{"formula": "dehydrated amorphous SiO2 with strained, exposed Si sites and 1.4 free OH/nm²", "case": "C atom (bonded to 3 H and C; one of 4 alike) of intact adsorbed Zr(NEtMe)4, coverage 0.69 per nm²", "xc": "r2SCAN ΔSCF on r2SCAN+rVV10 geometries", "remark": "its lab check passed, but had no case like this; one small patch, and a learned potential made the glass; the surface is metastable, as it has a lower form; at best metastable, as a reacted form is lower", "E_B(C 1s) (adsorbate-free surface E_vac = 0, calibrated to one experimental line) [eV]": 290.16}
{"formula": "amorphous Al2O3 with 7.2 OH per nm²", "case": "C atom (bonded to 3 H and N; one of 8 alike) of intact adsorbed Zr(NMe2)4, coverage 0.45 per nm²", "xc": "PBEsol ΔSCF on r2SCAN+rVV10 geometries", "remark": "its lab check passed, but had no case like this; one small patch, and a learned potential made the glass; the surface is metastable, as it has a lower form; at best metastable, as a reacted form is lower", "E_B(C 1s) (adsorbate-free surface E_vac = 0, calibrated to one experimental line) [eV]": 290.41}
{"formula": "bare anatase TiO2(101)", "case": "C atom (bonded to H and 2 C) of intact adsorbed acetylacetone (enol), coverage 0.86 per nm²", "xc": "r2SCAN ΔSCF on r2SCAN+rVV10 geometries", "E_B(C 1s) (adsorbate-free surface E_vac = 0, calibrated to one experimental line) [eV]": 290.44}
{"formula": "adsorbate-free wurtzite-type ZnO(10-10)", "case": "C atom (in C4H12NSi; bonded to 3 H and C; one of 2 alike) of the adsorbed product of the step SiH2(NEt2)2 → SiH2(NEt2)* + NEt2*, coverage 0.75 per nm²", "xc": "r2SCAN ΔSCF on r2SCAN+rVV10 geometries", "remark": "its lab check passed, but had no case like this; the product may have lower forms", "E_B(C 1s) (adsorbate-free surface E_vac = 0, calibrated to one experimental line) [eV]": 290.35}
{"formula": "bare Pt(111)", "case": "C atom (bonded to 2 O and C) of intact adsorbed acetic acid, coverage 0.94 per nm²", "xc": "r2SCAN ΔSCF on r2SCAN+rVV10 geometries", "C 1s core-level binding energy relative to E_F (calibrated against one experimental peak) [eV]": 287.77}
{"formula": "(-111)-oriented monoclinic HfO2 with a hydroxylated surface holding 2.3 terminal OH, 2.3 bridged OH and 2.3 H2O per square nanometre", "case": "C atom (bonded to 3 H and C; C-C 1.48 Å) of intact adsorbed acetylacetone (enol), coverage 0.76 per nm²", "xc": "HSE06 ΔSCF on r2SCAN+rVV10 geometries", "remark": "its lab check passed, but had no case like this; at best metastable, as a reacted form is lower", "E_B(C 1s) (adsorbate-free surface E_vac = 0, calibrated to one experimental line) [eV]": 291.53}
{"formula": "adsorbate-free Si(100) with buckled Si-Si dimers in a p(2×2) arrangement", "case": "C atom (in C4H10N; bonded to 3 H and C; one of 2 alike) of reacted SiH2(NEt2)2 (split into C4H12NSi (on Si) and C4H10N (on Si)), coverage 0.42 per nm²", "xc": "HSE06 ΔSCF on r2SCAN+rVV10 geometries", "remark": "its lab check passed, but had no case like this; other products may be lower", "E_B(C 1s) (adsorbate-free surface E_vac = 0, calibrated to one experimental line) [eV]": 289.47}
{"formula": "amorphous Ta2O5 with 4.7 OH per nm²", "case": "C atom (bonded to 3 H and Si; one of 3 alike) of intact adsorbed SiMe3(NMe2), coverage 0.79 per nm²", "xc": "r2SCAN ΔSCF on r2SCAN+rVV10 geometries", "remark": "its lab check passed, but had no case like this; one small patch, and a learned potential made the glass; the surface is metastable, as it has a lower form; at best metastable, as a reacted form is lower", "E_B(C 1s) (adsorbate-free surface E_vac = 0, calibrated to one experimental line) [eV]": 288.74}
{"formula": "adsorbate-free Al(111)", "case": "C atom (in C2H5; bonded to 3 H and C; one of 2 alike) of the adsorbed product of the step ZnEt* → Zn* + Et* (earlier: ZnEt2 dissociates at its bond to Et), coverage 0.91 per nm²", "xc": "r2SCAN ΔSCF on r2SCAN+rVV10 geometries", "remark": "its lab check passed, but had no case like this; the product may have lower forms", "C 1s core-level binding energy relative to E_F (calibrated against one experimental peak) [eV]": 284.49}
{"formula": "adsorbate-free Cu(110)", "case": "C atom (in C2H6Al; bonded to 3 H and Al) of the adsorbed product of the step AlMe3 → AlMe2* + Me*, coverage 0.93 per nm²", "xc": "r2SCAN ΔSCF on r2SCAN+rVV10 geometries", "remark": "its lab check passed, but had no case like this; the product may have lower forms", "C 1s core-level binding energy relative to E_F (calibrated against one experimental peak) [eV]": 283.36}
{"formula": "bare Au(111)", "case": "C atom (in C2H6N; bonded to 3 H and N; one of 2 alike) of the adsorbed product of the step SiMe3(NMe2) → SiMe3* + NMe2*, coverage 0.86 per nm²", "xc": "RPBE ΔSCF on r2SCAN+rVV10 geometries", "remark": "its lab check passed, but had no case like this; the real surface's full reconstruction is left out; the product may have lower forms", "C 1s core-level binding energy relative to E_F (calibrated against one experimental peak) [eV]": 284.73}
{"formula": "(0001) surface of 4H-SiC with every top-layer Si atom terminated by a single OH", "case": "C atom (bonded to 3 H and C; one of 2 alike) of intact adsorbed AlMe2(OiPr), coverage 1.02 per nm²", "xc": "PBEsol ΔSCF on r2SCAN+rVV10 geometries", "remark": "its lab check passed, but had no case like this; an idealized termination", "E_B(C 1s) (adsorbate-free surface E_vac = 0, calibrated to one experimental line) [eV]": 289.46, "C 1s relative binding energy (substrate line set to zero) [eV]": 1.59}